Within EAM (force field), the (110) surface of Ag5Cu (P4/mmm) (6.0 Å film) is found to have an E_surf of 1.04 J m-2.

Within r²SCAN, Hg2CdS2Se (010) (Cmc21) (10.9 Å film) is found to have an E_surf of 0.24 J m-2.

Within vdW-DF3-opt2, the (110) surface plane of Ti-Co-Cu compound Ti2CoCu (Fm-3m) (4.2 Å film) (remark: doubtful: it includes the strain energy of another functional's geometry) is found to have an E_surf of 1.84 J m-2.

Within PET-OMat-S (machine-learned potential), the (001) surface of Ni2Cu (C2/c) (10.1 Å film) is found to have an E_surf of 1.80 J m-2.

The (110) surface plane of Au3InSb2 (gold indium antimonide) (I4/mmm) (5.6 Å film) was studied in r²SCAN, where its E_surf equals 0.50 J m-2.

The (10-10) surface of TiCu2 (P6/mmm) (10.9 Å film) was studied in optB86b-vdW (remark: doubtful: it includes the strain energy of another functional's geometry), where its E_surf equals 2.29 J m-2.

The (11-20) surface of CsO3Cl (R3m) (6.3 Å film) was studied in AM05, where its E_surf equals 0.13 J m-2.

Within HSE06, the (001) surface plane of Sr2Rh3Sb4 (strontium rhodium antimonide) (Fmmm) (6.6 Å film) (remark: doubtful: it includes the strain energy of another functional's geometry) is found to have an E_surf of 0.29 J m-2.

Within r2SCAN+rVV10, the (100) surface plane of LaCoGe3 (lanthanum cobalt germanide) (I4mm) (8.6 Å film) is found to have an E_surf of 1.27 J m-2.

The (110) surface plane of Y-Zn-In compound Y2ZnIn (P4/mmm) (10.1 Å film) was studied in HSE06 (remark: doubtful: it includes the strain energy of another functional's geometry), where its E_surf equals 1.09 J m-2.

Within HSE06, the (11-20) surface plane of Sr-Y-Au-Zn compound SrYAu2Zn2 (P-3m1) (4.5 Å film) (remark: doubtful: it includes the strain energy of another functional's geometry) is found to have an E_surf of 0.97 J m-2.

The (10-10) surface of Mg3PdGa2Al3 (P-62m) (17.8 Å film) was studied in PET-OMat-S (machine-learned potential), where its E_surf equals 0.82 J m-2.